First-principles data

Cu7Ag3 in P4/mmm by r2SCAN+rVV10, from the optical spectrum -> intraband plasma frequency 8.69 eV
tetragonal europium molybdenum oxide EuMoO4 in I4_1/a by r2SCAN+U -> mass per unit volume 6.28 g/cc, formation energy ΔEcp relative to the most competing phases -62 meV/atom, DOS at the Fermi level 0.52 per eV per atom